DFT results

Formula & Space group & Case & Functional & Atomic volume [Å³ per atom] \\
\hline
RhAlF$_6$ & #148 & - & DFT-LDA & 10 \\
IrPbNaH$_6$ & #216 & - & r2SCAN+rVV10 & 11 \\
Hg$_3$STe$_2$ & #36 & - & Stillinger-Weber (force field) & 31 \\
Sc2S3 & R-3 & at 2 GPa & SCAN+rVV10 & 21 \\